compound & case & method & remark & result \\
\hline
solid Mo(C4H7)(C5H5)(CO)2 (C4H7 has SMILES C=C([CH2-])C) & molecular crystal, space group P21/c, 4 formula units per primitive cell, hypothetical packing copied from the Cr analogue & PBE0-D4//rev-vdW-DF2 & the same calculation in rev-vdW-DF2 missed its lab check on differences between like compounds; melting and decomposition are ignored; this method overstates metal-organics' vapor pressures, on average over tenfold & log10 VP (Pa, 25 °C) 0.8; log10 VP (Pa, 50 °C) 2.0; log10 VP (Pa, 100 °C) 3.8; log10 VP (Pa, 150 °C) 5.2; sublimation temperature T_sub at a vapour pressure of 1 mmHg 327 K \\
solid OsOF5 & molecular crystal, space group Pna21, 4 formula units per primitive cell & PBE0-D4//rev-vdW-DF2 & the same calculation in rev-vdW-DF2 missed its lab check on differences between like compounds; melting and decomposition are ignored & log10 VP (Pa, -125 °C) -1.8; log10 VP (Pa, -75 °C) 2.3; log10 VP (Pa, -25 °C) 4.7; log10 VP (Pa, 25 °C) 6.2; sublimation temperature T_sub at a vapour pressure of 1 mmHg 196 K \\
solid Cr(C8H11N)(CO)3 (C8H11N has SMILES CN(C)c1ccccc1) & molecular crystal, space group P-1, 4 formula units per primitive cell & PBE0-D4//rev-vdW-DF2 & the same calculation in rev-vdW-DF2 missed its lab check on differences between like compounds; melting and decomposition are ignored; this method overstates metal-organics' vapor pressures, on average over tenfold & log10 VP (Pa, 25 °C) -2.5; log10 VP (Pa, 100 °C) 1.2; log10 VP (Pa, 150 °C) 3.0; log10 VP (Pa, 200 °C) 4.3; sublimation temperature T_sub at a vapour pressure of 1 mmHg 397 K \\
solid vanadium acetylacetonate (V(acac)3) & molecular crystal, space group P21/c & r²SCAN-D4//rev-vdW-DF2 & the same calculation in rev-vdW-DF2 missed its lab check on differences between like compounds; melting and decomposition are ignored; this method overstates metal-organics' vapor pressures, on average over tenfold; the crystal's vibrations may need more k-points & log10 VP (Pa, 25 °C) -2.7; log10 VP (Pa, 100 °C) 1.7; log10 VP (Pa, 150 °C) 3.7; log10 VP (Pa, 200 °C) 5.3; sublimation temperature T_sub at a vapour pressure of 1 mmHg 384 K \\
solid Mg(C9H15BN)2 (C9H15BN has SMILES CC1=CB(N(C)C)C=C(C)[CH-]1) & molecular crystal, space group P21/c, 2 formula units per primitive cell & rev-vdW-DF2 & this method missed its lab check on differences between like compounds; melting and decomposition are ignored; this method overstates metal-organics' vapor pressures, on average over tenfold; a very soft mode may overstate the entropy and pressure; this functional's sublimation energies depend on the pseudopotentials & log10 VP (Pa, 25 °C) -4.0; log10 VP (Pa, 100 °C) 0.4; log10 VP (Pa, 150 °C) 2.5; log10 VP (Pa, 200 °C) 4.1; sublimation temperature T_sub at a vapour pressure of 1 mmHg 414 K \\
solid Fe(C14H16) (C14H16 has SMILES CC(CCc1ccc[cH-]1)c1ccc[cH-]1) & molecular crystal, space group P21/c, 4 formula units per primitive cell & rev-vdW-DF2 & this method missed its lab check on differences between like compounds; melting and decomposition are ignored; this method overstates metal-organics' vapor pressures, on average over tenfold; this functional's sublimation energies depend on the pseudopotentials & log10 VP (Pa, 25 °C) -0.6; log10 VP (Pa, 75 °C) 1.7; log10 VP (Pa, 125 °C) 3.5; sublimation temperature T_sub at a vapour pressure of 1 mmHg 358 K \\
solid In2(mmp)2(Me)4 & molecular crystal, space group P21/c, 2 formula units per primitive cell & r²SCAN+rVV10//rev-vdW-DF2 & the same calculation in rev-vdW-DF2 missed its lab check on differences between like compounds; melting and decomposition are ignored & log10 VP (Pa, 25 °C) -3.9; log10 VP (Pa, 75 °C) -0.8; log10 VP (Pa, 125 °C) 1.4; log10 VP (Pa, 175 °C) 3.2; sublimation temperature T_sub at a vapour pressure of 1 mmHg 416 K \\
crystalline Mo2Cl10 & molecular crystal, space group P21/c, 4 formula units per primitive cell & r²SCAN+rVV10//rev-vdW-DF2 & the same calculation in rev-vdW-DF2 missed its lab check on differences between like compounds; melting and decomposition are ignored; the crystal's vibrations may need more k-points; the crystal's electronic state is unsure & log10 VP (Pa, 25 °C) -1.2; log10 VP (Pa, 75 °C) 1.1; log10 VP (Pa, 125 °C) 2.8; log10 VP (Pa, 175 °C) 4.1; sublimation temperature T_sub at a vapour pressure of 1 mmHg 376 K \\